Computed values

Task: estimate the r2SCAN result for Pb5Se7 (C2/m) (in the unit cell of Sn5Se7).
Answer: DOS within ~0.4 eV of EF 0.409 states/eV per atom

Q: What does PBEsol give for NbFeNiIn (Imm2)?
A: The DOS within ~0.4 eV of EF is 0.739 states/eV per atom, the spin polarization near EF is -5.99 %, the Γ-point frequency of the computational cell's topmost phonon branch is 235.8 cm-1 and the largest local magnetic moment (spin contribution) is 1.390 μB.

Task: estimate the OFR2 result for V2Ni3Pd (Pmm2).
Answer: DOS within ~0.4 eV of EF 0.845 states/eV per atom

Q: What does TASK give for Ti3InO (Pm-3m)?
A: The DOS within ~0.4 eV of EF is 0.571 states/eV per atom, the spin polarization near EF is 29.72 % and the largest local magnetic moment (spin contribution) is 1.104 μB.